DFT results

In2SSe in R3m was studied in PBE+D3(BJ) (remark: without LO-TO splitting), where its highest optical phonon frequency at Γ equals 264 1/cm. In2GaAl2P5 in R3m was studied in PBE (remark: without LO-TO splitting), where its highest optical phonon frequency at Γ equals 437 1/cm. Co2Fe3Ni in P4/mmm was studied in MEAM (force field) (remark: without LO-TO splitting), where its highest optical phonon frequency at Γ equals 282 1/cm. C2NbSc in R-3m was studied in SevenNet-l3i5 (machine-learned potential) (remark: without LO-TO splitting), where its highest optical phonon frequency at Γ equals 651 1/cm. PtSe4Sn in Imma was studied in PET-OMat-S (machine-learned potential) (remark: without LO-TO splitting), where its highest optical phonon frequency at Γ equals 220 1/cm. BiBrO4Sc2 in P4/mmm was studied in PBEsol (remark: without LO-TO splitting), where its highest optical phonon frequency at Γ equals 500 1/cm. IrCoSi2 in P21 was studied in PBEsol (remark: without LO-TO splitting), where its highest optical phonon frequency at Γ equals 423 1/cm. C3Ge2Si4Sn in R3m was studied in SevenNet-0 (machine-learned potential) (remark: without LO-TO splitting), where its highest optical phonon frequency at Γ equals 796 1/cm.